Calculated properties

crystal & space group & theory & remark & energy of mixing from RbAsF4 and RbAsCl4 in the C2 structure [meV/atom] \\
\hline
RbAsCl$_{2}$F$_{2}$ & C2, No. 5 & HSE06 & doubtful: it includes the strain energy of another functional's geometry & -13.99 \\